Computed values

[the study of adsorption in the RPA (on RPBE's orbitals and structures)] tetragonal RuPt(001) slab [P4/nmm, No. 129]: energy of CO on one atom less that at its best other site, in the RPA = 0.01 eV, energy of H on one atom less that at its best other site, in the RPA = 0.17 eV